Q: What does r²SCAN+SOC give for tetragonal Zr₄Ta₃TiGe₄ (space group No. 121)?
A: The average DOS within approximately ±0.4 eV of the Fermi level is 0.490 states/eV per atom.